Computed values

rev-vdW-DF2 run on trigonal MoS3SeTa (P3m1, No. 156), neutral molybdenum on the selenium site, 24-atom cell finished: average DOS within approximately ±0.4 eV of the Fermi level = 0.456 states/eV per atom
r2SCAN+D3(BJ) run on HfPtSe2Te2 (P3m1), neutral Hf vacancy, 24-atom cell finished: average DOS within approximately ±0.4 eV of the Fermi level = 0.297 states/eV per atom
optB88-vdW run on rhombohedral Sn4As3 (tin arsenide) (R-3m, No. 166), arsenic-site silicon (site 1 of 2), 1 in 12 (remark: doubtful) finished: average DOS within approximately ±0.4 eV of the Fermi level = 0.351 states/eV per atom
rev-vdW-DF2 run on α-SnO (P4/nmm), neutral Sn interstitial, 32-atom cell finished: average DOS within approximately ±0.4 eV of the Fermi level = 0.123 states/eV per atom
DFT-r2SCAN run on NbSbSe4, 2D sheet, under +3% of biaxial strain in its plane finished: average DOS within approximately ±0.4 eV of the Fermi level = 0.230 states/eV per atom
DFT (LDA) run on tetragonal B2Fe5Si (I4/mcm, No. 140), iron-site manganese (4-fold site), 10% Mn finished: average DOS within approximately ±0.4 eV of the Fermi level = 1.109 states/eV per atom, spin polarisation in the vicinity of the Fermi level = -18.58 %, M_tot per cell = 10.42 μ_B, maximum atom-resolved spin moment = 1.349 μ_B
DFT-PBEsol run on monoclinic CSi2Sn (Cm, No. 8) finished: average DOS within approximately ±0.4 eV of the Fermi level = 0.247 states/eV per atom
WC run on cubic VNiSi (vanadium nickel silicide) (F-43m, No. 216) (remark: doubtful) finished: average DOS within approximately ±0.4 eV of the Fermi level = 0.965 states/eV per atom, spin polarisation in the vicinity of the Fermi level = 76.12 %
WC run on LuAu2In (Fm-3m), Pb substituting for In, 1 in 8 finished: average DOS within approximately ±0.4 eV of the Fermi level = 0.366 states/eV per atom
DFT-r2SCAN run on tetragonal Co-Cu-Al compound CoCuAl2 (P4/mmm, No. 123), neutral copper on the cobalt site, 32-atom cell finished: average DOS within approximately ±0.4 eV of the Fermi level = 0.287 states/eV per atom, spin polarisation in the vicinity of the Fermi level = -14.51 %, maximum atom-resolved spin moment = 0.847 μ_B
DFT-PBE run on ZrAlN2 (P-3m1) finished: average DOS within approximately ±0.4 eV of the Fermi level = 0.246 states/eV per atom
r2SCAN+D3(BJ)-ATM run on rhombohedral Ag-Al compound AgAl (R-3m, No. 166) (remark: doubtful) finished: average DOS within approximately ±0.4 eV of the Fermi level = 0.309 states/eV per atom
DFT-PBE run on tetragonal Al-Cu compound AlCu (P4/mmm, No. 123) finished: average DOS within approximately ±0.4 eV of the Fermi level = 0.323 states/eV per atom
DFT-PBE run on B2 iron monoaluminide, aluminum-site silicon, 1 in 16 finished: average DOS within approximately ±0.4 eV of the Fermi level = 1.029 states/eV per atom, spin polarisation in the vicinity of the Fermi level = -52.69 %, M_tot per cell = 9.514 μ_B, maximum atom-resolved spin moment = 0.996 μ_B
DFT-r2SCAN run on tetragonal La-Ga compound LaGa6 (P4/nbm, No. 125) (remark: doubtful) finished: average DOS within approximately ±0.4 eV of the Fermi level = 0.137 states/eV per atom
DFT-PBE run on PtAuIn4 (R-3m), neutral Au vacancy, 24-atom cell finished: average DOS within approximately ±0.4 eV of the Fermi level = 0.406 states/eV per atom